Calculated properties

According to r2SCAN, Pd5Co3 (P4/mmm, no. 123) ((001) in-plane biaxial strain of -3%) has an electronic DOS in a window of about ±0.2 eV centered on the Fermi energy of 0.695 states/eV per atom, a spin polarization near EF of -55.91 %, a max. atomic spin moment ms of 2.201 μB, a μ_orb of the most magnetic element of 0.095 μB and a mean in-plane stress σ∥ (positive = tensile) of -9.320 GPa.
At the LDA level, beta-GaCo (at 20 GPa) shows an electronic DOS in a window of about ±0.2 eV centered on the Fermi energy of 0.628 states/eV per atom and a ⟨vF⟩ of 2.896 10⁵ m/s.
At the r2SCAN level, Pt2Rh3Co3 (Pmm2, no. 25) shows an electronic DOS in a window of about ±0.2 eV centered on the Fermi energy of 0.706 states/eV per atom, a spin polarization near EF of -35.65 % and a max. atomic spin moment ms of 2.222 μB.
At the HSE06 level, IrRuMoO6 (P3m1, no. 156) (-3.6% equibiaxial strain in (0001), other strain components zero) shows an electronic DOS in a window of about ±0.2 eV centered on the Fermi energy of 0.184 states/eV per atom, a spin polarization near EF of 2.82 % and a max. atomic spin moment ms of 1.738 μB.
According to rVV10, Sn3Te4 (R-3m, no. 166) ((0001) in-plane biaxial strain of +0.75%) has an electronic DOS in a window of about ±0.2 eV centered on the Fermi energy of 0.361 states/eV per atom, a strain energy of 0.736 meV per atom and a mean in-plane stress σ∥ (positive = tensile) of 0.442 GPa.
At the LDA level, W2MoCo3 (Pmm2) (at 6 GPa) shows an electronic DOS in a window of about ±0.2 eV centered on the Fermi energy of 1.123 states/eV per atom.
At the PBEsol level, AgY4Mg3 (P4/mmm, no. 123) (-1.5% equibiaxial strain in (110), other strain components zero) shows an electronic DOS in a window of about ±0.2 eV centered on the Fermi energy of 1.028 states/eV per atom, a strain energy of 4.624 meV per atom and a mean in-plane stress σ∥ (positive = tensile) of -1.914 GPa.
At the LDA level, MgFe2MnN (P4/mmm, no. 123) (+2% equibiaxial strain in (001), other strain components zero) shows an electronic DOS in a window of about ±0.2 eV centered on the Fermi energy of 0.921 states/eV per atom, a spin polarization near EF of -12.73 %, a max. atomic spin moment ms of 1.261 μB, a magnetocrystalline anisotropy energy (MAE, easy axis positive) of -0.037 meV per atom, a magnetocrystalline anisotropy constant K (K > 0 for an easy axis) of -0.563 MJ/m³ and a μ_orb of the most magnetic element of 0.025 μB.